Simulation summary

We ran DFT (PBEsol) on GeSi2N4 in Pm (+2.4% biaxial strain in the (001) plane, other dimensions held) and found that its hole effective mass m_h* harmonically averaged over directions is 1.116 m_e, its strain-induced change in total energy is 19.64 meV per atom and its avg. in-plane stress (+ = tension) is 11.52 GPa.

When LaSnScTiO6 in F-43m is calculated with DFT (PBE), the hole effective mass m_h* harmonically averaged over directions is 0.909 m_e.

We ran PW91 on SiGe in Imm2 (under uniaxial strain of +1.6% in the [100] direction) and found that its hole effective mass m_h* harmonically averaged over directions is 0.148 m_e.

When K6O2BrI in P4/mmm is calculated with DFT (PBE), the hole effective mass m_h* harmonically averaged over directions is 1.281 m_e, the arithmetic mean of the Voigt and Reuss shear moduli is 12.64 GPa, the aggregate Young's modulus Y (VRH) is 31.01 GPa, the second-order elastic constant C11 is 39.46 GPa and the second-order elastic constant C12 is 8.86 GPa.

We ran DFT (PBEsol) on Mg2GeSiN4 in Pc and found that its hole effective mass m_h* harmonically averaged over directions is 1.642 m_e.

We ran DFT (PBEsol) on GaAl2N3 (gallium aluminum nitride) in C222 (2.5 GPa) and found that its hole effective mass m_h* harmonically averaged over directions is 0.618 m_e.

We ran optB88-vdW on BiSbS3 in C2 and found that its hole effective mass m_h* harmonically averaged over directions is 0.628 m_e.

We ran DFT (PBEsol) on Mg4Zn3O7 in Cm (-3% uniaxial strain along [001]) and found that its hole effective mass m_h* harmonically averaged over directions is 1.332 m_e, its strain-induced change in total energy is 7.760 meV per atom and its uniaxial normal stress (compression negative) is -8.407 GPa.

When Sc2CoIrO6 (scandium cobalt iridium oxide) in C2/m is calculated with DFT (PBE) (remark: doubtful), the hole effective mass m_h* harmonically averaged over directions is 2.255 m_e.

We ran DFT (PBE) on YAl4N5 (yttrium aluminum nitride) in I4/m and found that its hole effective mass m_h* harmonically averaged over directions is 0.451 m_e, its arithmetic mean of the Voigt and Reuss shear moduli is 119.5 GPa, its aggregate Young's modulus Y (VRH) is 300.8 GPa, its second-order elastic constant C11 is 423.1 GPa and its second-order elastic constant C12 is 127.4 GPa.

We ran DFT (PBE) on InAl4BN6 in P3m1 and found that its hole effective mass m_h* harmonically averaged over directions is 0.759 m_e.

When NaLaHf2S6 in Amm2 is calculated with DFT (PBE), the hole effective mass m_h* harmonically averaged over directions is 0.742 m_e.